DFT results

| formula | space group | system | method | remark | result |
|---|---|---|---|---|---|
| ordered Mg0.5Zn0.5O | Cm, monoclinic | neutral magnesium vacancy defect, under -2% of biaxial strain in the (10-10) plane, 32-atom cell | DFT (PBE) | - | net spin moment of the cell 1.999 μB; largest spin moment on one atom 0.246 μB |
| La4Se3O4 | Amm2 | Sb substituting for Se (13-fold site), 1 in 9 | DFT (PBEsol) | doubtful | net spin moment of the cell 0.332 μB; largest spin moment on one atom 0.059 μB |
| ordered Ge0.5Si0.5O2 | P21, monoclinic | neutral silicon vacancy defect, 24-atom cell | DFT (PBE) | - | net spin moment of the cell 4 μB; largest spin moment on one atom 0.587 μB |
| sulvanite-type TaCu3S4 | - | nickel-for-copper substitution, 1 in 12 | DFT (PBEsol) | - | net spin moment of the cell 1 μB; largest spin moment on one atom 0.588 μB |
| ordered Sn0.25Si0.75O2 | P2/m, monoclinic | nitrogen-for-oxygen substitution (site 4 of 4), 12.5% N | LDA (VWN) | - | net spin moment of the cell 1 μB; largest spin moment on one atom 0.546 μB |
| NiO | R-3m, rhombohedral | antimony-for-nickel substitution, 1 in 14 | RPBE | doubtful: the moment doesn't fit the electron count, so bands are partly filled on this k-mesh | net spin moment of the cell 1.704 μB; largest spin moment on one atom 1.393 μB |
| cubic perovskite KMnF3 | Pm-3m | Sr substituting for K, 1 in 8 | DFT (PBE) | doubtful | net spin moment of the cell 0.002 μB; largest spin moment on one atom 4.825 μB |
| Zn3Al2S6 | R3 | N substituting for S (site 3 of 4), 1 in 18 | DFT (PBEsol) | - | net spin moment of the cell 1 μB; largest spin moment on one atom 0.531 μB |
| MnTi3O8 | P63mc, hexagonal | tin-for-titanium substitution, 1 in 6 | PBE+U | - | net spin moment of the cell 6 μB; largest spin moment on one atom 3.162 μB |
| PbSiC2 | P3m1, trigonal | neutral lithium interstitial, 36-atom cell | DFT (r2SCAN) | doubtful | net spin moment of the cell 0.000 μB; largest spin moment on one atom 0.000 μB |
| Ga2In3P4As | Cm, monoclinic | silicon-for-phosphorus substitution (site 2 of 4), 1 in 12 | PW91 | doubtful | net spin moment of the cell 0.031 μB; largest spin moment on one atom 0.004 μB |
| MoVS2Se2 | P-6m2 | Cl substituting for S, 12.5% Cl | PBE+D3(BJ) | - | net spin moment of the cell 0.006 μB; largest spin moment on one atom 0.001 μB |
| AlScO3 | R32, rhombohedral | zinc-for-aluminum substitution, 1 in 8 | DFT (LDA) | - | net spin moment of the cell 1 μB; largest spin moment on one atom 0.129 μB |
| GaAlN2 | P3m1 | neutral Al vacancy, 36-atom cell | DFT (PBEsol) | doubtful | net spin moment of the cell 2.998 μB |
| MoSeTe | P-3m1, trigonal | neutral tellurium vacancy defect, 24-atom cell | DFT (LDA) | doubtful | net spin moment of the cell 0.125 μB; largest spin moment on one atom 0.031 μB |
| MoWSSe3 | P3m1 | Br substituting for Se (site 3 of 3), 1 in 12 | DFT (LDA) | doubtful | net spin moment of the cell 0.038 μB; largest spin moment on one atom 0.010 μB |
| ordered Sn0.75Ge0.25O2 | Pmmm, orthorhombic | phosphorus-for-oxygen substitution (site 1 of 4), 1 in 16 | DFT (r2SCAN) | - | net spin moment of the cell 1 μB; largest spin moment on one atom 0.361 μB |
| ordered Ge1.5Si1.5N4 | Pm, monoclinic | gallium-for-silicon substitution (site 2 of 3), 1 in 6 | DFT (LDA) | doubtful | net spin moment of the cell 0.306 μB; largest spin moment on one atom 0.116 μB |
| BaLi4P2 | I41/amd, tetragonal | neutral barium vacancy defect, 28-atom cell | DFT (PBEsol) | - | net spin moment of the cell 2 μB; largest spin moment on one atom 0.118 μB |
| Zn2MgO3 | Cm, monoclinic | neutral magnesium vacancy defect (site 1 of 2), 36-atom cell | DFT (PBEsol) | - | net spin moment of the cell 2 μB; largest spin moment on one atom 0.249 μB |
| Co | Fm-3m | neutral N interstitial, 27-atom cell | DFT (PBEsol) | doubtful | net spin moment of the cell 40.12 μB |
| TiBaO3 | Pm, monoclinic | neutral barium vacancy defect, 30-atom cell | DFT (PBE) | doubtful: the moment doesn't fit the electron count, so bands are partly filled on this k-mesh | net spin moment of the cell 1.453 μB; largest spin moment on one atom 0.167 μB |
| MnS | R-3m, rhombohedral | antimony-for-manganese substitution, 1 in 14 | DFT (PBE) | - | net spin moment of the cell 4.025 μB; largest spin moment on one atom 4.155 μB |
| SnSSe | P3m1, trigonal | phosphorus-for-sulfur substitution (site 2 of 3), 1 in 12 | r2SCAN+D3(BJ) | doubtful | net spin moment of the cell 1 μB; largest spin moment on one atom 0.358 μB |